With PBEsol, we obtain for an NbOI2-type monolayer of NbOBr2 (at +2% strain along the halogen-bridged axis with the other axis held, relaxed from a polar start) (remark: the same calculation in r2SCAN+rVV10 missed its lab check) a ferroelectric displacement of the metal cations along the M–O chain axis of 0.099 Å.